Calculated properties

Formula  Case  Method  Remark  Gibbs energy of the reactant complex relative to the separated reactants (25 °C) [kJ/mol]  Gibbs energy of the transition state relative to the separated reactants (Ge-O forms, Ge-Si breaks and 3 H transfers, 25 °C) [kJ/mol]  Gibbs energy of the product complex relative to the separated reactants (25 °C) [kJ/mol]
hydrolytic cleavage of the germanium–silicon bond of the SiGe model compound Ge(SiH3)(OH)2-SiH3 by H3O⁺ in aqueous acid  direct mechanism with no adduct intermediate, 3 additional explicit waters, etchant concentration 1 mol/L  ωB97M-V/C-PCM//B3LYP-D4  this method missed its lab check; probably too high, as the hydronium must stay beside the bond  19.2  207.1  5.4